DFT results

Crystal; System; Method; Remark; Stable charge state with the Fermi level at the VBM of monoclinic HfO2 [e]; Charge state of lowest formation energy, Fermi level at the CBM of monoclinic HfO2 [e]
O vacancy with 2 added H atoms near the monoclinic HfO2(001)/amorphous SiO2 interface; m-HfO2 side of interface 1, defect-interface separation 2.5 Å; TASK; "one site in one model; shallow levels aren't counted; the passivant doesn't stay bonded at the defect; its depth differs with its charge"; 4; -2